Computed values

Crystal, Case, Method, Remark, "Log10 of the backward rate constant in s⁻¹ (300 °C, per site at unit coverages)"
reaction Ru(cymene)(tmm)* → Ru(cyclo[C(CH(CH3)2)CHCHC(CH2)CHCH])(tmm)* + H* on Ru(0001), "cymene: p-cymene, tmm: trimethylenemethane", harmonic transition-state theory on r²SCAN+rVV10//rev-vdW-DF2, "the same calculation in rev-vdW-DF2 missed its lab check on barriers; an adsorbate's ring lies on the surface, and has nearly left its metal", -22.0
reaction Ir(MeCp)(chd)* + O* → Ir(cyclo[CH2CHCHCHCHCH])(MeCp)* + OH* on Ir(100), "chd: 1,3-cyclohexadiene", harmonic transition-state theory on optB88-vdW//rev-vdW-DF2, "the same calculation in rev-vdW-DF2 missed its lab check on barriers; a bond is so stretched that an adsorbate may be little more than its pieces; an adsorbate's ring lies on the surface, and has nearly left its metal; DFT didn't follow the whole path", -2.4